First-principles data

Q: What does DFT-r2SCAN give for the Ba-Mg-Ga compound BaMg2Ga (space group Cmcm)?
A: The average volume per atom is 29 A^3/atom.

Q: What does DFT-r2SCAN give for Sr2Pd4Zn5 (space group Fmmm)?
A: The intraband plasma frequency is 3.79 eV, the RMS Fermi velocity is 5.93 ×10⁵ m/s, the bulk resistivity × electron mean free path is 22.0 ×10⁻¹⁶ Ω m², the smallest intraband plasma frequency is 2.70 eV, the largest principal plasma frequency is 5.20 eV and the resistivity–mean free path product along the best axis is 13.1 ×10⁻¹⁶ Ω m².

Task: estimate the DFT-r2SCAN result for the Y-Pd-Ga compound Y3Pd2Ga (space group P4/mmm).
Answer: ΔHf -0.8 eV atom⁻¹

Task: estimate the r2SCAN+rVV10 result for ZnIn2Cl2F2 (space group C2/m).
Answer: magnitude of e²qQ/h at the In site 107 MHz, highest NQR transition frequency for In 17.8 MHz, principal EFG component Vzz at the Cl site -4.16 ×10²¹ V/m², η of the EFG at Cl 0.44, magnitude of e²qQ/h at the Cl site 8.21 MHz and highest NQR transition frequency for Cl 4.24 MHz